DFT results

Crystal & Case & Functional & Remark & Calculated mean energy of the second-lowest Pb p level in the gap (above the valence band edge) [eV] & Calculated bottom of the second-lowest Pb p level in the gap (above the valence band edge) [eV] & Calculated top of the second-lowest Pb p level in the gap (above the valence band edge) [eV] & Filling of the second-lowest Pb p level in the gap [%] & Share on Pb of the second-lowest Pb p level in the gap [%] \\
\hline
P63mc 4H-SiC with 6.25% Pb occupancy of the C sublattice (3.0×10²¹ cm⁻³) & periodic array of neutral dopants, site beside 4 Si (hexagonal), at the undoped r2SCAN lattice, site symmetry 3m, no spin-orbit coupling & TASK on r2SCAN geometries & not checked against measurements; the structure may be peculiar to so small a cell; another form is close in energy, and other methods may prefer it; the doped cell is a semimetal & 2.85 & 2.63 & 3.09 & 14 & 38 \\